Relaxed structures from a DFT study of SiH3SiH2SiH2 adsorbed on Ru/Si-terminated CsCl-type RuSi(110) precovered with 12.3 O per nm²

They can include metastable forms and reference structures, such as a clean host or a free molecule. Learned potentials proposed many of the starting structures, and made any amorphous part.

A slab (H7O12Ru32Si35), relaxed in rev-vdW-DF2 with the first 32 atoms held:
86
Lattice="10.1525 0 0 -3.3842 9.5719 0 0 0 25" pbc="T T F"
Ru 0.846 1.196 6
Si 3.384 1.196 6
Ru 5.922 1.196 6
Si 8.46 1.196 6
Si 0 3.59 6
Ru 2.538 3.59 6
Si 5.076 3.59 6
Ru 7.614 3.59 6
Ru -0.846 5.982 6
Si 1.692 5.982 6
Ru 4.23 5.982 6
Si 6.768 5.982 6
Si -1.692 8.375 6
Ru 0.846 8.375 6
Si 3.384 8.375 6
Ru 5.922 8.375 6
Si 0 0 8.072
Ru 2.538 0 8.072
Si 5.076 0 8.072
Ru 7.614 0 8.072
Ru -0.846 2.393 8.072
Si 1.692 2.393 8.072
Ru 4.23 2.393 8.072
Si 6.768 2.393 8.072
Si -1.692 4.786 8.072
Ru 0.846 4.786 8.072
Si 3.384 4.786 8.072
Ru 5.922 4.786 8.072
Ru -2.538 7.179 8.072
Si 0 7.179 8.072
Ru 2.538 7.179 8.072
Si 5.076 7.179 8.072
Ru 0.832 1.198 10.03
Si 3.324 1.259 10.045
Ru 2.501 3.633 10.047
Ru 7.641 3.589 10.009
Ru 4.23 5.982 10.042
Ru 5.941 1.167 10.131
Si 8.512 1.194 10.076
Si 5.048 3.65 10.097
Ru -0.905 6.019 10.114
Ru 0.867 8.305 10.074
Si 3.419 8.328 10.068
Ru 5.942 8.353 10.057
Si 1.727 5.955 10.178
Si 0.042 3.585 10.336
Si 6.738 6.047 10.309
Si -1.781 8.388 10.271
Ru 2.612 0.122 11.982
Ru 4.245 2.405 12.042
Si 8.417 4.697 12.033
Ru 9.05 2.31 12.149
Ru 6.025 4.602 12.114
Ru 2.583 7.216 12.126
Ru 4.281 9.498 12.056
Si 6.707 2.284 12.33
Ru 0.681 5.197 12.346
Si 0.08 7.548 12.318
Si 5.193 0.123 12.48
Ru -2.398 7.152 12.519
O 9.24 0.539 13.136
O 2.63 1.837 13.083
O 4.269 7.758 13.079
O 4.473 3.959 13.308
O 0.383 3.27 13.422
O 2.381 5.692 13.465
O 0.845 8.704 13.494
O 5.992 1.233 13.552
Si 5.514 6.954 13.902
Si -3.061 9.272 13.891
Si 1.587 2.45 14.173
Si -0.772 5.926 14.221
H -2.121 6.941 14.183
Si 3.472 4.791 14.28
O 0.975 1.012 14.792
O 6.152 8.212 14.85
O 4.572 5.905 14.887
H 7.959 3.079 14.979
O 2.516 3.605 15.004
H -0.034 6.85 15.155
Si 8.617 4.222 15.679
H -0.292 3.72 16.349
H 6.893 6.58 17.027
H 5.901 4.376 17.344
Si 7.179 5.147 17.314
H 7.851 5.038 18.642

A slab (H7O12Ru32Si35), relaxed in rev-vdW-DF2 with the first 32 atoms held:
86
Lattice="10.1525 0 0 -3.3842 9.5719 0 0 0 25" pbc="T T F"
Ru 0.846 1.196 6
Si 3.384 1.196 6
Ru 5.922 1.196 6
Si 8.46 1.196 6
Si 0 3.59 6
Ru 2.538 3.59 6
Si 5.076 3.59 6
Ru 7.614 3.59 6
Ru -0.846 5.982 6
Si 1.692 5.982 6
Ru 4.23 5.982 6
Si 6.768 5.982 6
Si -1.692 8.375 6
Ru 0.846 8.375 6
Si 3.384 8.375 6
Ru 5.922 8.375 6
Si 0 0 8.072
Ru 2.538 0 8.072
Si 5.076 0 8.072
Ru 7.614 0 8.072
Ru -0.846 2.393 8.072
Si 1.692 2.393 8.072
Ru 4.23 2.393 8.072
Si 6.768 2.393 8.072
Si -1.692 4.786 8.072
Ru 0.846 4.786 8.072
Si 3.384 4.786 8.072
Ru 5.922 4.786 8.072
Ru -2.538 7.179 8.072
Si 0 7.179 8.072
Ru 2.538 7.179 8.072
Si 5.076 7.179 8.072
Ru 5.934 1.192 10.028
Ru 4.213 5.973 10.02
Ru 5.914 8.398 10.035
Ru 0.855 1.209 10.053
Si 3.346 1.223 10.119
Si 8.509 1.192 10.092
Ru 2.525 3.594 10.053
Si 5.022 3.637 10.085
Si 1.712 5.9 10.1
Ru -0.826 5.96 10.09
Ru 0.811 8.383 10.104
Si 0.069 3.592 10.171
Ru 7.645 3.586 10.158
Si 6.711 6.069 10.185
Si -1.768 8.411 10.212
Si 3.421 8.36 10.22
Ru 2.424 6.989 12.026
Ru 2.561 0.015 12.141
Ru 7.67 0.234 12.119
Ru 4.424 2.266 12.11
Ru -0.792 2.425 12.126
Ru 5.872 4.832 12.073
Ru -2.42 7.102 12.152
Si 1.871 9.45 12.166
Si 6.822 2.451 12.333
Si 8.266 4.729 12.3
Si 0.018 7.388 12.257
Ru 0.539 4.976 12.467
O 4.165 7.835 12.93
O 4.294 4.02 13.102
O 9.358 0.691 13.181
O 0.751 3.068 13.314
O 3.033 1.577 13.38
O 0.951 8.543 13.36
O 7.403 3.651 13.482
Si 5.346 6.825 13.515
O 2.189 5.63 13.588
Si -2.817 9.412 13.62
O 6.564 7.926 14.09
Si 3.418 4.779 14.248
Si 1.855 2.297 14.262
Si -0.553 5.619 14.696
O 4.509 5.945 14.745
H -1.834 6.404 14.724
O 1.108 0.928 14.854
O 2.654 3.526 15.081
H 0.448 6.559 15.294
H 9.227 2.478 15.525
H 5.93 3.532 16.072
Si -1.046 3.822 16.158
Si 6.935 4.112 17.011
H 6.646 5.563 17.206
H -0.041 3.89 17.27
H 6.817 3.416 18.328

A slab (O12Ru32Si32), relaxed in rev-vdW-DF2 with the first 32 atoms held:
76
Lattice="10.1525 0 0 -3.3842 9.5719 0 0 0 25" pbc="T T F"
Ru 0.846 1.196 6
Si 3.384 1.196 6
Ru 5.922 1.196 6
Si 8.46 1.196 6
Si 0 3.59 6
Ru 2.538 3.59 6
Si 5.076 3.59 6
Ru 7.614 3.59 6
Ru -0.846 5.982 6
Si 1.692 5.982 6
Ru 4.23 5.982 6
Si 6.768 5.982 6
Si -1.692 8.375 6
Ru 0.846 8.375 6
Si 3.384 8.375 6
Ru 5.922 8.375 6
Si 0 0 8.072
Ru 2.538 0 8.072
Si 5.076 0 8.072
Ru 7.614 0 8.072
Ru -0.846 2.393 8.072
Si 1.692 2.393 8.072
Ru 4.23 2.393 8.072
Si 6.768 2.393 8.072
Si -1.692 4.786 8.072
Ru 0.846 4.786 8.072
Si 3.384 4.786 8.072
Ru 5.922 4.786 8.072
Ru -2.538 7.179 8.072
Si 0 7.179 8.072
Ru 2.538 7.179 8.072
Si 5.076 7.179 8.072
Ru 0.825 1.204 10.044
Ru 7.611 3.605 10.037
Ru -0.851 5.981 10.03
Ru 4.232 5.978 10.046
Ru 5.928 8.367 10.031
Si 3.3 1.232 10.053
Ru 5.959 1.169 10.123
Si 8.501 1.195 10.094
Ru 2.53 3.61 10.052
Si 5.054 3.65 10.097
Si 3.427 8.337 10.066
Ru 0.853 8.357 10.117
Si 1.712 5.949 10.152
Si 6.749 6.029 10.231
Si -1.764 8.372 10.214
Si 0.03 3.596 10.308
Ru 4.257 2.352 12.012
Ru 2.509 0.058 12.079
Si -1.665 4.75 12.069
Ru 2.587 7.21 12.114
Ru 4.299 9.479 12.064
Ru 9.031 2.332 12.172
Ru 6.044 4.663 12.169
Ru 0.761 5.14 12.22
Ru -2.348 7.079 12.183
Si 6.686 2.22 12.363
Si 0.043 7.442 12.398
Si 5.155 0.008 12.492
O 2.602 1.861 13.011
O 4.331 7.713 13.04
O 9.248 0.516 13.16
O 4.434 3.944 13.22
O 0.378 3.334 13.441
O 2.351 5.687 13.469
O 0.829 8.577 13.542
O 5.913 1.162 13.551
Si 5.539 6.681 13.616
Si -2.845 9.398 13.613
Si 1.589 2.484 14.145
Si 3.471 4.777 14.242
O 6.713 7.845 14.163
O 0.993 1.039 14.752
O 4.602 5.871 14.818
O 2.557 3.583 14.984
